First-principles data

formula & symmetry & case & method & remark & static dielectric constant & lab value \\
\hline
SrCdO2 & R-3m & - & LDA & - & 16.5 & - \\
monoclinic Y₂ScInN₄ & P2/m & under biaxial strain of -0.5% in the (010) plane & PBEsol & doubtful & 60.7 & - \\
rock-salt MgSe & Fm-3m & - & PBE & - & 19.3 & - \\
4H-SiC & - & under biaxial strain of +2.25% in the (0001) plane & LDA & - & 10.7 & unstrained SiC (4H, P63mc): static permittivity 10.1 (298 K) \\
tetragonal BiOCl & P4/nmm & at 6 GPa & PBE+D3(BJ) & - & 27.5 & - \\
cubic MgTe & F-43m & - & r²SCAN & - & 7.3 & MgTe (β, wurtzite, P63mc): static permittivity 6.1 \\
TlBr & F-43m & on the lattice of TlCl & PBE & - & 5.8 & unstrained TlBr (BCC, Pm-3m): static permittivity 29.8 (300 K) \\
spinel CdGa₂O₄ & Fd-3m & - & r²SCAN & - & 11.0 & - \\
zinc blende AlSb & - & - & LDA & - & 13.1 & static permittivity 11.21 (300 K, from infrared measurement) \\
GaAl3N4 & P-4m2 & at 15 GPa & PBEsol & - & 8.2 & - \\
zinc blende AlP & - & - & r²SCAN & - & 9.5 & static permittivity 9.8 (300 K) \\
trigonal Sc₂GaN₃ & P-3m1 & under biaxial strain of +0.5% in the (0001) plane & PBEsol & - & 47.3 & - \\